DFT results

When tetragonal Hf$_7$Sn$_8$OsF$_{48}$ [I4/mmm] is calculated with r2SCAN0 (remark: the magnetic order is undecided), the largest site-resolved magnetic moment is 1.01 Bohr magnetons and the saturation magnetization is 0.02 T.

When hexagonal CoNiGe [P6$_3$/mmc] is calculated with r²SCAN, the largest site-resolved magnetic moment is 1.08 Bohr magnetons, the saturation magnetization is 0.00 T, the magnitude of the spin polarization at the Fermi level is 0.00 % and the energy advantage of parallel spin alignment over the best alternative arrangement is -24 meV per magnetic atom.

When monoclinic NaBeMnF$_5$ [C2/c] is calculated with r2SCAN+U, the largest site-resolved magnetic moment is 4.16 Bohr magnetons, the saturation magnetization is 0.00 T and the energy advantage of parallel spin alignment over the best alternative arrangement is -9 meV per magnetic atom.

When MnAu8 [I4/mmm] is calculated with r²SCAN, the largest site-resolved magnetic moment is 4.37 Bohr magnetons, the saturation magnetization is 0.00 T, the magnitude of the spin polarization at the Fermi level is 0.00 % and the energy advantage of parallel spin alignment over the best alternative arrangement is -19 meV per magnetic atom.

When TiVCu [P4/nmm] is calculated with r²SCAN, the largest site-resolved magnetic moment is 1.09 Bohr magnetons, the saturation magnetization is 0.00 T, the magnitude of the spin polarization at the Fermi level is 0.00 % and the energy advantage of parallel spin alignment over the best alternative arrangement is -16 meV per magnetic atom.

When triclinic Ga$_7$Ti$_8$IrF$_{48}$ [P-1] is calculated with r2SCAN+U (remark: the magnetic order is undecided), the largest site-resolved magnetic moment is 0.73 Bohr magnetons, the saturation magnetization is 0.12 T and the energy advantage of parallel spin alignment over the best alternative arrangement is 0.0 meV per magnetic atom.

We ran r2SCAN+rVV10 on maricite-type sodium cobalt phosphate and found that its largest site-resolved magnetic moment is 2.54 Bohr magnetons, its saturation magnetization is 0.00 T and its energy advantage of parallel spin alignment over the best alternative arrangement is -9 meV per magnetic atom.

When SmYFe6 [R3m] is calculated with r²SCAN (remark: 4f moments left out), the largest site-resolved magnetic moment is 2.72 Bohr magnetons, the saturation magnetization is 1.22 T, the magnitude of the spin polarization at the Fermi level is 64 % and the energy advantage of parallel spin alignment over the best alternative arrangement is 43 meV per magnetic atom.